Calculated properties

crystal  system  method  remark  IE of occupied level 14, numbered from the top with degenerate levels merged [eV]  IE of occupied level 15, numbered from the top with degenerate levels merged [eV]  IE of occupied level 16, numbered from the top with degenerate levels merged [eV]  IE of occupied level 17, numbered from the top with degenerate levels merged [eV]  IE of occupied level 18, numbered from the top with degenerate levels merged [eV]  IE of occupied level 19, numbered from the top with degenerate levels merged [eV]
gaseous ZnCl2(NHMe2)  name: dichloro(dimethylamine)zinc  G0W0@ωB97X-D3(BJ)//ωB97X-D3(BJ)  not checked against measurements  18.5  22.5  23.6  23.8  24.3  30.0